DFT results

Formula; Case; Functional; Remark; Result
wurtzite AlN with 4.17% of the anions replaced by P; stress-free, Al48P2N46 cell; r2SCAN+rVV10; not checked against measurements; "a-axis lattice constant 3.136 Å; c lattice parameter 5.018 Å"
P63mc 4H-SiC with 0.781% substitution of Si by B (3.8×10²⁰ cm⁻³); periodic array of neutral dopants, site beside 4 C (hexagonal), at the undoped r2SCAN lattice, site symmetry 3m, no spin-orbit coupling; LAK on r2SCAN geometries; "the same calculation in HSE06 missed its lab check; another form is close in energy, and other methods may prefer it"; calculated Eg(doped) − Eg(undoped), taken between host-like band edges -0.059 eV
amorphous SiO2 with 4.1 OH per nm²; "reaction [C2H3O2]* + Hf(OiPr)4 → OiPr* + [C2H3O2]Hf(OiPr)3 (Hf(OiPr)4 = tetraisopropoxohafnium) at a full inhibitor layer of acetic acid (bound by AcOH + OH* → C2H3O2* + H2O; 3.4 per nm²), 1.45 nm² cell, gas at 10 Pa"; transition-state theory on ωB97M-V//r2SCAN+rVV10; "not checked against measurements; an unconfirmed saddle; one patch of a glass that a learned potential made; the slab has a lower form; with estimated vibrations"; "log10 of the net rate per site in s⁻¹ at 150 °C, ignoring competing reactions 3.2; log10 of the net rate per site in s⁻¹ at 250 °C, ignoring competing reactions 3.5; log10 of the net rate per site in s⁻¹ at 350 °C, ignoring competing reactions 2.1"
clean (111) surface of platinum; one impact of a neutral 4 eV Xe atom, incident at 45° from the normal, on a line that passes 0.44 Å from Pt at the top and 1.89 Å from Pt at the top, slab at 0 K; r2SCAN molecular dynamics; one trajectory, not a mean; "deepest penetration of the xenon projectile beneath the uppermost slab atom (negative if it stays above that atom) -2.01 Å; r_min(projectile–Pt) over the trajectory 2.41 Å; maximum E_recoil over all Pt atoms of the slab 0.34 eV"